Computed values

formula & space group & case & functional & remark & result \\
\hline
LaAgO & P4/nmm & Pb substituting for Ag, 1 in 8 & HSE06 & - & computed occupied-unoccupied gap 0.000 eV \\
Mg4ZnCd5Se8Te2 & Cm & - & HSE06 & - & computed electronic band gap 1.60 eV \\
Al$_{4}$GaN$_{8}$Sc$_{3}$ & Cm, monoclinic & neutral vacancy on the N sublattice (site 2 of 8), periodic cell with 32 atoms & MS1 & doubtful & net spin magnetisation per cell 0.499 Bohr magnetons; largest single-site spin moment (m$_{max}$) 0.073 Bohr magnetons \\
Al$_{3}$CuNiPt & P3m1, trigonal & - & r2SCAN & - & DOS within ~0.4 eV of E$_{F}$ 0.258 states/eV per atom \\
HfV2B6 & P6/mmm & - & r2SCAN & - & lattice parameter a 5.264 Å; c 3.205 Å; mass per unit volume 7.454 g/cm3; average nearest-neighbor distance 1.923 Å; separation of the closest pair of atoms 1.697 Å \\
HfLaN$_{3}$Nb & P2$_{1}$/m, monoclinic & neutral vacancy on the La sublattice, 24-site supercell, all Δμ = 0 relative to the elemental phases & PBEsol & - & defect formation enthalpy ΔH$_{f}$ 4.34 eV \\
Ca$_{2}$InZn$_{3}$ & Cm, monoclinic & (010) surface plane, 6.8 Å thick film & optPBE-vdW & doubtful: it includes the strain energy of another functional's geometry & surface energy per unit area 0.89 J/m2 \\
AgAs$_{2}$CuSr$_{2}$ & P-6m2, hexagonal & neutral vacancy on the As sublattice (next to 3 Cu), periodic cell with 24 atoms & PBEsol+D3(BJ) & doubtful & net spin magnetisation per cell 0.413 Bohr magnetons; largest single-site spin moment (m$_{max}$) 0.014 Bohr magnetons \\
Ge$_{4}$Mo$_{3}$Si$_{4}$Ta & Pm, monoclinic & - & vdW-DF-cx & - & formation energy -0.29 eV per atom \\
InGaSTe & R3m & - & r2SCAN+D3(BJ)-ATM+SOC & - & formation energy -0.57 eV per atom \\
CdSTe$_{2}$Zn$_{2}$ & I-4m2, tetragonal & - & PET-OMAD-S (machine-learned potential) & without LO-TO splitting & maximum zone-center phonon frequency (no LO-TO splitting) 256 cm⁻¹ \\
ordered Hf$_{0.75}$Ti$_{0.25}$Ir$_{3}$ & P4/mmm, tetragonal & neutral vacancy on the Ir sublattice (site 4 of 5), periodic cell with 32 atoms & r2SCAN & - & average displacement of first-nearest-neighbor atoms away from the defect site -0.021 Å; maximum displacement of a host atom from its unrelaxed position 0.094 Å \\
BiCuMnSe$_{3}$ & P2$_{1}$/m, monoclinic & (010) surface plane, 3.9 Å thick film & HSE06 & not the ground state & computed electronic band gap 1.64 eV \\
CdHg$_{2}$S$_{4}$Zn & I-42m, tetragonal & (100) surface plane, 11.5 Å thick film & LDA & doubtful: it includes the strain energy of another functional's geometry & surface energy per unit area 0.84 J/m2 \\
Ge$_{3}$SSnTe$_{3}$ & Pm, monoclinic & - & SG4 & - & formation energy -0.16 eV per atom \\
Co3Ga2Al2 & R-3m & - & r2SCAN & - & volume 12.7 A^3/atom \\
P$_{4}$RuSi$_{4}$ & P1, triclinic & Te substitutional on P (site 4 of 4), site fraction 1/24 & r2SCAN+SOC & doubtful: it includes the strain energy of another functional's geometry & substitution energy E$_{sub}$ 2.75 eV \\
α-iron disilicide & - & - & r2SCAN & - & DOS within ~0.4 eV of E$_{F}$ 0.382 states/eV per atom \\
AgZn2AlSe4 & I-42m & (100) surface, 11.5 Å film & PBEsol & - & surface energy per unit area 0.65 J/m2 \\
MgAg2GeS4 & I-4 & - & r2SCAN+rVV10 & - & electron effective mass 0.22 mₑ \\
GeNi$_{2}$Sr & P6$_{3}$/mmc, hexagonal & neutral vacancy on the Sr sublattice, 32-site supercell, all Δμ = 0 relative to the elemental phases & MACE-MPA-0 (machine-learned potential) & - & defect formation enthalpy ΔH$_{f}$ 2.63 eV \\
Pd5Au2Zn2 & C2/m & (010) surface, 4.0 Å film & HSE06 & doubtful: it includes the strain energy of another functional's geometry & surface energy per unit area 1.33 J/m2 \\
Al$_{4}$Ir$_{3}$ & R-3m, rhombohedral & (0001) surface plane, 20.2 Å thick film & HSE06 & - & DOS within ~0.2 eV of E$_{F}$ 0.377 states/eV per atom \\
AgInSe$_{2}$ (AISe) & R-3m, rhombohedral & - & r2SCAN & - & DOS within ~0.4 eV of E$_{F}$ 0.277 states/eV per atom \\
In$_{3}$Rh$_{2}$ & - & (0001) slab, ~11 Å thick, outermost In replaced by Ga & SCAN+rVV10 & - & DOS within ~0.2 eV of E$_{F}$ 0.484 states/eV per atom \\
Ru$_{5}$SiTi$_{4}$ & P4/mmm, tetragonal & neutral vacancy on the Ru sublattice (site 1 of 3), periodic cell with 40 atoms & r2SCAN & - & DOS within ~0.4 eV of E$_{F}$ 0.296 states/eV per atom \\
AlIn$_{2}$Zr$_{3}$ & P4/mmm, tetragonal & - & r2SCAN+SOC & - & DOS within ~0.4 eV of E$_{F}$ 0.644 states/eV per atom \\
BaBi$_{4}$In & F-43m, cubic & Mg substitutional on In, site fraction 1/4 & r2SCAN & - & substitution energy E$_{sub}$ 0.57 eV \\
C$_{7}$Mo$_{3}$Nb$_{2}$W$_{2}$ & P3m1, trigonal & Ag substitutional on Mo (site 2 of 3), Ag doping level: 11.1% & r2SCAN+SOC & - & DOS within ~0.4 eV of E$_{F}$ 0.357 states/eV per atom \\
Ge$_{3}$SeSn$_{2}$Te$_{4}$ & Imm2, orthorhombic & (100) surface plane, 6.3 Å thick film & TM & doubtful: it includes the strain energy of another functional's geometry & surface energy per unit area 0.51 J/m2 \\
Cl$_{6}$LiTiTl$_{2}$ & P-3m1, trigonal & (10-10) surface plane, 17.8 Å thick film & HSE06 & - & largest single-site spin moment (m$_{max}$) 0.860 Bohr magnetons \\
CaSn$_{2}$Zn$_{2}$ & I4/mmm, tetragonal & (100) surface plane, 6.7 Å thick film & PBEsol & - & DOS within ~0.2 eV of E$_{F}$ 0.550 states/eV per atom \\